With HSE06, we obtain for Cs2Ag2HfSe4 [C222] a calculated smallest direct gap of 3.265 eV.

Calculations on monoclinic Ca₂MoO₅ [C2] ((001)-plane biaxial strain: -2.25%) with HSE06 yield a calculated smallest direct gap of 4.608 eV, an energy relative to the unstrained cell of 6.469 meV/atom and a mean in-plane stress, positive in tension of -2.821 GPa.

Calculations on tetragonal Na₂PbF₂I₄ [I4/mmm] with r2SCAN yield a calculated smallest direct gap of 0.355 eV.

Calculations on monoclinic C₆Cl₄S₆Os₂ [C2/m] (at 2 GPa) with LDA yield a calculated smallest direct gap of 1.775 eV.

With MS-PBEl, we obtain for monoclinic BaSr₂MgTe₄ [P2/m] a calculated smallest direct gap of 1.814 eV.

With DD-r2SCANH, we obtain for trigonal YCuS₂ [P3m1] a calculated smallest direct gap of 3.240 eV.

Calculations on monoclinic Bi₄Sc₄Se₈TeS₃ [Pm] with r2SCAN0 yield a calculated smallest direct gap of 2.138 eV.

Calculations on rhombohedral NaLaAg₂Cl₆ [R3] (at 6 GPa) with HSE06 yield a calculated smallest direct gap of 4.268 eV.

Calculations on monoclinic MgHfSi₂O₇ [C2] with HSE06 yield a calculated smallest direct gap of 6.757 eV and a median energy of the optical transitions of 13.31 eV.

With sX-LDA, we obtain for Mg4ZnS5 [R3m] a calculated smallest direct gap of 3.500 eV.

With HSE06, we obtain for rhombohedral AgAsSeS [R3m] a calculated smallest direct gap of 1.405 eV.

Calculations on TlIF6 [R-3m] with PBEsol yield a calculated smallest direct gap of 3.675 eV.

Calculations on rhombohedral C₄Si [R3m] (uniaxially strained by +1.2% along [0001]) with mTASK yield a calculated smallest direct gap of 3.807 eV.

Calculations on trigonal InCuTiCl₆ [P312] ((0001)-plane biaxial strain: +1.5%) with LDA yield a calculated smallest direct gap of 0.592 eV.

With HSE06, we obtain for orthorhombic Hg₃PbS₂Se₂ [Cmm2] a calculated smallest direct gap of 1.478 eV and a median energy of the optical transitions of 4.370 eV.

With HSE12, we obtain for hexagonal RbCuSe [P6₃/mmc] a calculated smallest direct gap of 1.628 eV and a median energy of the optical transitions of 6.005 eV.